First-principles data

[MACE-MPA-0 (machine-learned potential)] monoclinic Ag3BiS4 (space group C2/m, No. 12) (remark: without LO-TO splitting): highest optical phonon frequency at Γ = 253 cm-1
[hybrid DFT (HSE06)] orthorhombic TaSi3CGe3 (space group Pmm2, No. 25) (remark: without LO-TO splitting): highest optical phonon frequency at Γ = 626 cm-1
[GFN1-xTB (tight binding)] orthorhombic C3Ge2Si (space group Imm2, No. 44) (remark: without LO-TO splitting): highest optical phonon frequency at Γ = 892 cm-1
[DFT (PBEsol)] monoclinic Ba2O5I (space group C2, No. 5) (remark: without LO-TO splitting): highest optical phonon frequency at Γ = 671 cm-1
[DFT-LDA] rhombohedral SnZnS2 (space group R-3m, No. 166) (remark: without LO-TO splitting): highest optical phonon frequency at Γ = 260 cm-1
[PET-OMAD-S (machine-learned potential)] cubic AuZnIn (space group F-43m, No. 216) (remark: without LO-TO splitting): highest optical phonon frequency at Γ = 145 cm-1
[PET-OMat-S (machine-learned potential)] Mn2PdGe (space group P4/mmm) (remark: without LO-TO splitting): highest optical phonon frequency at Γ = 242 cm-1
[DFT (PBEsol)] orthorhombic calcium indate (space group Cmcm, No. 63) (remark: without LO-TO splitting): highest optical phonon frequency at Γ = 611 cm-1